DFT results

Compound  Case  Method  Remark  Average formation energy per adsorbed species at 9.6 per square nanometre, relative to H2O and H2 in the gas phase [eV]  Average formation energy per adsorbed species at 11.1 per square nanometre, relative to H2O and H2 in the gas phase [eV]  Average formation energy per adsorbed species at 17.7 per square nanometre, relative to H2O and H2 in the gas phase [eV]
OH adlayer/C49-TiSi2(021) (Si-terminated, a < c < b)  1.36 nm² cell  rev-vdW-DF2  not checked against measurements; the surface itself rearranges  -1.14  -1.13  -1.07